Li5NCl2 (space group R-3m) (+1.5% uniaxial deformation along [1-100], cell otherwise fixed) was studied in DFT-PBEsol (remark: without LO-TO splitting), where its highest-frequency Γ mode without LO–TO splitting equals 653 cm⁻¹.